DFT results

When Mg3Pd12Pt (P4/mmm) is calculated with DFT (r2SCAN), the states at the Fermi level per eV per atom of its element (Pd 4d) is 1.24 and the states at the Fermi level per eV per atom of its element (Pt 5d) is 1.80. We ran DFT (r2SCAN) on Nd2Ni2Al (Immm) and found that its states at the Fermi level per eV per atom of its element (Nd 5d) is 0.73, its states at the Fermi level per eV per atom of its element (Ni 3d) is 0.49 and its states at the Fermi level per eV per atom of its element (Al 3p) is 0.63. When SrIrO4 (Pbcm) is calculated with DFT (r2SCAN), the states at the Fermi level per eV per atom of its element (Sr 4d) is 0.011, the states at the Fermi level per eV per atom of its element (Ir 5d) is 0.26 and the states at the Fermi level per eV per atom of its element (O 2p) is 0.097. When Y2Fe2Rh2IrB4 (Fmmm) is calculated with DFT (r2SCAN), the states at the Fermi level per eV per atom of its element (Y 4d) is 0.55, the states at the Fermi level per eV per atom of its element (Fe 3d) is 0.46, the states at the Fermi level per eV per atom of its element (Rh 4d) is 0.22, the states at the Fermi level per eV per atom of its element (Ir 5d) is 0.37 and the states at the Fermi level per eV per atom of its element (B 2p) is 0.18.